Q: What does r²SCAN give for an In atom (bonded to 5 O; to 6 O without the defect; 2.60 Å from the defect) at interstitial H (charge -1; as a hydroxyl; nearest metals Zn at 2.4 Å, Ga at 2.5 Å, In at 2.6 Å, Zn at 2.7 Å and Zn at 2.7 Å) in amorphous In-Ga-Zn oxide (In:Ga:Zn = 1:4:1) (remark: not checked against measurements; a learned potential made the glass; it may ionize in a larger cell; metals trap two of the electrons, and in HSE06 such forms are almost never as stable as charge +1; without the cell's charged background, about 0.2 eV higher per unit of positive charge; with the core hole its sign may differ)?
A: The initial-state In 1s core-level shift (CLS) from the mean In binding energy in the defect-free film is -0.16 eV and the In 1s BE shift (initial state only, same atom, defective minus pristine) is -0.44 eV.

Q: What does r²SCAN give for an In atom (bonded to 6 O; 3.85 Å from the defect) at an O vacancy holding two H (charge 0; as two H on metals; the missing O was bonded to 1 In, 2 Ga and 1 Zn; nearest metals Ga at 1.7 Å, Zn at 1.8 Å, In at 2.2 Å, Ga at 3.1 Å and In at 3.7 Å) in amorphous In-Ga-Zn oxide (In:Ga:Zn = 2:1:1) (remark: not checked against measurements; a learned potential made the glass; with the core hole its sign may differ)?
A: The initial-state In 1s core-level shift (CLS) from the mean In binding energy in the defect-free film is -0.43 eV and the In 1s BE shift (initial state only, same atom, defective minus pristine) is 0.09 eV.

Task: estimate the r²SCAN result for an In atom (bonded to 6 O; to 5 O without the defect; 3.55 Å from the defect) at an O vacancy with one H 2.8 Å away (charge -1; as H on metal; the missing O was bonded to 3 In; the metals nearest to the vacant site are In at 1.4 Å, Zn at 2.0 Å, Zn at 2.4 Å, In at 2.5 Å and Zn at 3.2 Å) in amorphous ternary oxide containing indium and zinc in a mole ratio of 2 to 1 (remark: not checked against measurements; a learned potential made the glass; the structure isn't a minimum in HSE06; it may ionize in a larger cell; metals trap two of the electrons, and in HSE06 such forms are almost never as stable as charge +1; without the cell's charged background, about 0.2 eV higher per unit of positive charge; with the core hole its sign may differ).
Answer: initial-state In 1s core-level shift (CLS) from the mean In binding energy in the defect-free film -0.03 eV and In 1s BE shift (initial state only, same atom, defective minus pristine) -0.06 eV

Q: What does r²SCAN give for an In atom (bonded to 5 O; to 6 O without the defect; 2.43 Å from the defect) at an O vacancy (charge +2; the missing O was bonded to 4 In; nearest metals In at 2.3 Å, In at 2.4 Å, In at 2.5 Å, In at 2.8 Å and In at 3.0 Å) in amorphous ternary oxide containing indium and gallium in a mole ratio of 2 to 1 (remark: not checked against measurements; a learned potential made the glass; without the cell's charged background, about 0.2 eV higher per unit of positive charge; with the core hole its sign may differ)?
A: The initial-state In 1s core-level shift (CLS) from the mean In binding energy in the defect-free film is 0.36 eV and the In 1s BE shift (initial state only, same atom, defective minus pristine) is 0.35 eV.

Task: estimate the r²SCAN result for an In atom (bonded to 5 O; 3.93 Å from the defect) at interstitial H (charge +1; as a hydroxyl; nearest metals Zn at 2.4 Å, In at 2.7 Å, In at 2.8 Å, In at 3.0 Å and In at 3.5 Å) in amorphous In-Zn oxide (In:Zn = 5:1) (remark: not checked against measurements; a learned potential made the glass; without the cell's charged background, about 0.2 eV higher per unit of positive charge; with the core hole its sign may differ).
Answer: initial-state In 1s core-level shift (CLS) from the mean In binding energy in the defect-free film -0.14 eV and In 1s BE shift (initial state only, same atom, defective minus pristine) -0.03 eV

Task: estimate the r²SCAN result for an In atom (bonded to 5 O and 1 H; to 5 O without the defect; 1.91 Å from the defect) at interstitial H (charge -1; as H on metal; nearest metals Ga at 1.7 Å, In at 1.9 Å, Ga at 2.9 Å, Ga at 3.0 Å and In at 3.5 Å) in amorphous ternary oxide containing indium and gallium in a mole ratio of 1 to 1 (remark: not checked against measurements; a learned potential made the glass; usually not the lowest form at this charge; without the cell's charged background, about 0.2 eV higher per unit of positive charge; with the core hole its sign may differ).
Answer: initial-state In 1s core-level shift (CLS) from the mean In binding energy in the defect-free film 0.20 eV and In 1s BE shift (initial state only, same atom, defective minus pristine) -0.22 eV

Q: What does r²SCAN give for an In atom (neighbours O at 2.07, 2.14, 2.15, 2.19 and 2.34 Å; nearest metal In at 3.29 Å; 2.66 Å from the defect) at an O vacancy (charge +2; the missing O was bonded to 4 In; nearest metals In at 2.2 Å, In at 2.6 Å, In at 2.7 Å, In at 3.1 Å and In at 3.6 Å) in amorphous In-Ga-Zn-O (In:Ga:Zn = 3:1:1) (remark: not checked against measurements; a learned potential made the glass; without the cell's charged background, about 0.2 eV higher per unit of positive charge; with the core hole its sign may differ)?
A: The initial-state In 1s core-level shift (CLS) from the mean In binding energy in the defect-free film is 0.51 eV and the In 1s BE shift (initial state only, same atom, defective minus pristine) is 0.57 eV.

Task: estimate the r²SCAN result for an In atom (neighbours O at 2.08, 2.10, 2.17, 2.19 and 2.23 Å; nearest metal Zn at 3.15 Å; 2.33 Å from the defect) at an O vacancy (charge +2; the missing O was bonded to 2 In and 1 Zn; nearest metals Zn at 1.9 Å, In at 2.2 Å, In at 2.3 Å, In at 3.2 Å and In at 3.5 Å) in amorphous In-Ga-Zn oxide (In:Ga:Zn = 10:1:1) (remark: not checked against measurements; a learned potential made the glass; without the cell's charged background, about 0.2 eV higher per unit of positive charge; with the core hole its sign may differ).
Answer: initial-state In 1s core-level shift (CLS) from the mean In binding energy in the defect-free film 0.44 eV and In 1s BE shift (initial state only, same atom, defective minus pristine) 0.65 eV